Calculations on interstitial cobalt (Co_i) in anatase TiO2 in I41/amd with DD-RSH-CAM (remark: a lower state may be missing; this method missed its lab check on levels) yield an emission width at 300 K (hole capture at charge +2) of 0.79 eV.

With hybrid DFT (HSE06), we obtain for Ce on Zr's site in ZrO2 in Pca21 (remark: not checked against measurements) an emission width at 300 K (hole capture at charge -1) of 0.69 eV.

With DD-RSH-CAM, we obtain for interstitial chromium (Cr_i) in ordered Hf0.5Zr0.5O2 in Cmmm (remark: a lower state may be missing; this method missed its lab check on levels) an emission width at 300 K (hole capture at charge +2) of 0.84 eV.

Calculations on interstitial titanium (Ti_i) in zinc-blende GaP in F-43m with hybrid DFT (HSE06) (remark: a lower state may be missing; this method missed its lab check on levels) yield an emission width at 300 K (electron capture at charge +2) of 0.20 eV.

With DD-RSH-CAM, we obtain for a zirconium-on-calcium substitution (ZrCa) in fluorite CaF2 an emission width at 300 K (hole capture at charge +1) of 0.81 eV.

Calculations on Fe on C's site in 4H-SiC in P63mc (on the 2a site with 4 Si neighbours at a mean 1.89 Å) with DD-RSH-CAM (remark: this method missed its lab check on levels) yield an emission width at 300 K (electron capture at charge +2) of 0.42 eV.

With DD-RSH-CAM, we obtain for interstitial Ru in HfO2 in Pca21 (remark: a lower state may be missing; a charge may not be stable; this method missed its lab check on levels) an emission width at 300 K (hole capture at charge +1) of 0.86 eV.

With DD-RSH-CAM, we obtain for a barium-on-indium substitution (BaIn) in Ga1 In1 O4 Zn1 in R3m (remark: a lower state may be missing; this method missed its lab check on levels) an emission width at 300 K (electron capture at charge 0) of 0.62 eV.

With hybrid DFT (HSE06), we obtain for a germanium-on-yttrium substitution (GeY) in orthorhombic YF3 (remark: this method missed its lab check on levels) an emission width at 300 K (hole capture at charge -2) of 0.82 eV.

Calculations on a tungsten-on-tantalum substitution (WTa) in B-Ta2O5 in C2/c with hybrid DFT (HSE06) yield an emission width at 300 K (hole capture at charge 0) of 0.72 eV.

Calculations on a molybdenum-on-niobium substitution (MoNb) in ferroelectric LiNbO3 in R3c with hybrid DFT (HSE06) (remark: a charge may not be stable) yield an emission width at 300 K (hole capture at charge 0) of 0.78 eV.

With DD-RSH-CAM, we obtain for interstitial aluminum (Al_i) in cubic diamond (C) (remark: a lower state may be missing; not converged with the cell's size; this method missed its lab check on levels) an emission width at 300 K (electron capture at charge 0) of 0.44 eV.

Calculations on a beryllium-on-aluminum substitution (BeAl) in normal spinel MgAl2O4 with DD-RSH-CAM (remark: a lower state may be missing; this method missed its lab check on levels) yield an emission width at 300 K (electron capture at charge 0) of 0.85 eV.

With hybrid DFT (HSE06), we obtain for an iridium-on-yttrium substitution (IrY) in cubic Y2O3 in Ia-3 (Wyckoff 8a site, 6-fold coordinated by O, mean neighbour distance 2.28 Å) an emission width at 300 K (electron capture at charge +1) of 0.66 eV.

With hybrid DFT (HSE06), we obtain for Ta on Al's site in ScAl7N8 in Cm (an ordered alloy, on the 2a site with 4 N neighbours at a mean 1.91 Å) an emission width at 300 K (hole capture at charge +1) of 0.63 eV.

Calculations on an yttrium-on-tin substitution (YSn) in tetragonal rutile SnO2 with hybrid DFT (HSE06) (remark: a lower state may be missing; not checked against measurements) yield an emission width at 300 K (electron capture at charge 0) of 0.69 eV.